Hf6RuZn (I4/mmm, tetragonal) | DFT (r2SCAN) | Fermi-level density of states g(E_F) in the presence of SOC 0.69 per eV per atom | E_coh with spin-orbit coupling 5.69 eV per atom
yttrium oxytungstate (P212121, orthorhombic) | DFT (r2SCAN) | computed SOC-corrected minimum direct gap 3.71 eV
Cu2Se3O6 (P-1, triclinic) | r2SCAN+rVV10 | average Bader charge of Cu 1.10 e | average Bader charge of Se 1.42 e | average Bader charge of O -1.08 e
YPt2Ge2 (P4/nmm, tetragonal) | DFT (r2SCAN) | Re(ε) at 633 nm -4.4 | imaginary relative permittivity (2nk) at 633 nm 14
CrMoF5 (P21/c, monoclinic) | r2SCAN+U | electron effective mass along b 3.2 m0 | a-axis electron effective mass 3.5 m0 | m_e* (⊥ ab) 40 m0
SrYbH2Cl2 (P4mm, tetragonal) | DFT (r2SCAN) | m_e* in the ab plane 0.48 m0 | electron m* (∥ c) 0.86 m0
YHfF7 (P21, monoclinic) | DFT (r2SCAN) | electron band mass 2.20 m0
YFeGa (C2/m, monoclinic) | DFT (r2SCAN) | plasma energy ħω_p 3.14 eV | RMS Fermi velocity 3.58 ×10⁵ m/s | electrical resistivity times electron MFP 20.3 ×10⁻¹⁶ Ω m² | minimum unscreened plasma frequency 2.76 eV | maximum plasma energy ħω_p 3.39 eV | ρ × λ (best axis) 17.6 ×10⁻¹⁶ Ω m²
AgScGeS3 (Cmcm) | DFT (r2SCAN) | average Bader charge of Ag 0.35 e | average Bader charge of Sc 1.87 e | average Bader charge of Ge 0.89 e | average Bader charge of S -1.04 e
La2Au2Ge3 (Cmcm, orthorhombic) | DFT (r2SCAN) | CIE 1976 lightness 77 | CIELAB a* (+ red, − green) 1 | b* coordinate in CIELAB colour space 1 | C* 1
LaZn11Ga (C2/m, monoclinic) | DFT (r2SCAN) (remark: metallic, and in good metals electrons carry most of the heat) | ratio of bulk to shear moduli (K/G) 1.60 | longitudinal sound velocity 4.60 km/s | v_t 2.69 km/s | v_m 2.98 km/s | θ_Debye 353 K | glass limit of κ_lat 0.88 W/(m K)
Zr6Pt2P (P-62m, hexagonal) | DFT (r2SCAN) | avg. Bader vol. (Zr) 16.4 Å³ | avg. Bader vol. (Pt) 28.2 Å³ | avg. Bader vol. (P) 23.4 Å³